DFT results

| crystal | symmetry | system | functional | remark | result |
|---|---|---|---|---|---|
| Al₃PSb₂ | I-4m2 | - | HSE06@PBE | - | computed smallest direct gap 1.466 eV |
| Na3Li3Sb2 | P-6m2 | - | PBEsol | doubtful | static permittivity 16.6 |
| TaVN | P4/nmm | - | r2SCAN | - | energy of formation -1.00 eV per atom |
| BaAlGeH | P3m1 | +1% biaxial strain in the (0001) plane | PBEsol | - | mean electron mass 0.25 electron masses |